Ti₄Nb₄Pt (Fmmm, orthorhombic) was studied in r²SCAN, where its field gradient Vzz (Pt) equals -5.07 ×10²¹ V/m² and its field gradient's asymmetry (Pt) equals 0.67.

Within r²SCAN, VNi₆Pt (P-6m2, hexagonal) is found to have a magnon bandwidth of 227 meV, a spin wave stiffness of 1160 meV Å² and an exchange stiffness of 3.3 pJ/m.

Within r²SCAN, VSbO₅ (C2/c, monoclinic) (calculated at 300 K) is found to have a lattice thermal conductivity (a) of 4.8 W/(m K), a lattice thermal conductivity (b) of 3.8 W/(m K) and a lattice thermal conductivity (c) of 6.3 W/(m K).

Within r2SCAN+rVV10 with HSE06 band edges, the S_O defect in C₄H₄CaO₆ (C2/c, monoclinic) (8f site at (0.1, 0.46, 0.8), in equilibrium with the host's decomposition products) is found to have a formation energy with Fermi level at valence band top (charge +1) of 0.06 eV.

fibrous red phosphorus (P) was studied in r2SCAN with spin–orbit coupling, where its undoped Seebeck coefficient (best conducting, 900 K) equals -458 μV/K and its undoped Seebeck coefficient (third, 900 K) equals 542 μV/K.

Within HSE, the Cuᵢ defect in glassy AlNO (atomic ratio Al:N:O = 42.9:14.3:42.9) (average over sites) (remark: this method failed its lab check in oxides; a learned potential made the glass) is found to have an effective correlation energy U (charge +1) of 2.76 eV and an effective correlation energy U (charge 0) of -0.37 eV.

Within r²SCAN, the 197Au Mössbauer spectrum of HfZrAuN (Cmcm) is found to have a quadrupole splitting (Au) of 3.12 mm/s, a field gradient Vzz (Au) of 29.4 ×10²¹ V/m² and a field gradient's asymmetry (Au) of 0.08.

Within r2SCAN with spin–orbit coupling, Sc₃HfFe₈ (R3m, rhombohedral) is found to have a magnetic anisotropy constant of 0.031 MJ/m³ and a magnetic anisotropy energy of 0.0043 meV per magnetic atom.